DFT results

Calculations on monoclinic ordered Cd$_{0.5}$Zn$_{0.5}$As$_2$ (space group Pc) (pair: Cd Zn) with PET-MAD, in a cluster expansion on structures that the potential relaxed and DFT didn't (remark: not scaled to DFT) yield an antisite concentration at 1000 K from a DFT-scaled cluster expansion of a machine-learned potential of 49.9 % and an ordering energy from an MLIP-based cluster expansion, scaled to DFT of 0.0 meV atom⁻¹. Calculations on rhombohedral Sc$_3$Mg$_7$N$_2$ (space group R$\bar{3}$m) (pair: Mg Sc) with PET-MAD scaled to r²SCAN, in a cluster expansion on structures that the potential relaxed and DFT didn't (remark: from a poor fit) yield an antisite concentration at 1000 K from a DFT-scaled cluster expansion of a machine-learned potential of 0.7 %.